scandium niobium fluoride (ScNbF₇) (space group P4₂nm), element: F, temperature: 800, vacancies: 0; PET-OMat corrected by BEEF-vdW, by classical dynamics; log₁₀ of the MD-simulated 800 K F self-diffusivity D* (defect-free lattice, DFT-corrected machine-learning potential, may be an upper limit) -5.46 cm²/s; log₁₀ σ_F (ionic, 800 K, perfect crystal, MD with DFT-corrected potential, value or upper limit) -0.42 S/cm